DFT results

B2S3 in Cmc2_1, No. 36 was studied in hybrid DFT (HSE06), where its calculated band gap Eg equals 3.13 eV. In experiments on B2S3 (phase not stated), the band gap is 3.7 eV.
Within rev-vdW-DF2, Hf4Ta4Se3S in I4mm, No. 107 is found to have a D(E) averaged from about 0.4 eV below to about 0.4 eV above EF of 0.537 states/eV per atom.
Within r2SCAN+D3(BJ), LuHAt2 in P6_3/mmc, No. 194 (external pressure of 4 GPa) (remark: without LO-TO splitting) is found to have a highest optical phonon frequency at Γ of 931 cm^-1.
CaTi2Pt3 in P4/mmm, No. 123 was studied in DFT (r2SCAN), where its D(E) averaged from about 0.2 eV below to about 0.2 eV above EF equals 0.804 states/eV per atom.
Li2TiN2 in P-3m1, No. 164 (ε_[1-100] = +2.4%, uniaxial) was studied in PET-MAD-S 1.6+D3(BJ) (machine-learned potential), where its elastic strain energy equals 5.033 meV atom⁻¹ and its applied uniaxial stress (σ > 0 for tension) equals 7.809 GPa.
Within hybrid DFT (HSE06), Li3CuCl4 in R3m, No. 160 is found to have a calculated minimum direct band gap of 3.660 eV.
Within DFT-PBEsol, LaYAuZn in P4mm, No. 99 is found to have a K0 of 70 GPa.
Within OFR2, BaHfAs2 in R-3m is found to have a formation enthalpy of -1.19 eV per atom.
Within MACE-MPA-0 (machine-learned potential), ScGa2AlN4 in Amm2, No. 38 is found to have a K0 of 149 GPa.
Rb3AuSeS in R3c, No. 161 was studied in PET-OMAD-S (machine-learned potential), where its mean atomic volume equals 36.4 Å³ per atom.
Ti6Mo2CuNi3 in I4mm was studied in PET-OMat-S (machine-learned potential) (remark: doubtful: the cell and its end members may not have kept one structure), where its alloy formation enthalpy from the P4/mmm parent compounds Ti3MoCu2 and Ti3MoNi2 equals -0.573 meV atom⁻¹.
MgZrIrMn in F-43m, No. 216 was studied in MS2 (remark: doubtful: it includes the strain energy of another functional's geometry), where its formation enthalpy equals -0.31 eV per atom.
Within hybrid DFT (HSE06), Ba4N2HCl in R-3m, No. 166 (at the lattice parameters of Sr4N2HCl) is found to have a calculated band gap Eg of 1.37 eV.
GaAl6BN8 in F-43m, No. 216 (external pressure of 6 GPa) was studied in PET-MAD-S 1.6 (machine-learned potential), where its mean atomic volume equals 9.7 Å³ per atom.
Within TM, In2Sb2S3Te3 in R-3m, No. 166 (remark: doubtful: it includes the strain energy of another functional's geometry) is found to have a formation enthalpy of -0.36 eV per atom.
AsTe3 in Pmmm, No. 47 (at the lattice parameters of SbTe3) was studied in hybrid DFT (HSE06), where its calculated band gap Eg equals 0.00 eV.